First-principles data

formula; system; functional; remark; log10 uptake rate on Cu(111) minus log10 uptake rate on SiO2 at 150 °C; log10 uptake rate on Cu(111) minus log10 uptake rate on SiO2 at 250 °C
bare Cu(111) surface relative to amorphous SiO2 with 4.1 OH nm⁻²; "initial uptake of tris(dimethylamino)silane after the inhibitor (dimethylamino)trimethylsilane (100 Pa; a full layer wherever it stays), 10 Pa precursor partial pressure"; transition-state theory on optB88-vdW//r2SCAN+rVV10 (no better than guessing on published processes); "r2SCAN+rVV10 missed its lab check on sticking probabilities; first steps on ideal surfaces, not a film's selectivity; one patch of a glass that a learned potential made; the slab has a lower form; this approach missed its lab check on selectivity; uptake on Cu(111) may be too high; uptake on SiO2 is rough"; 24.8; 21.0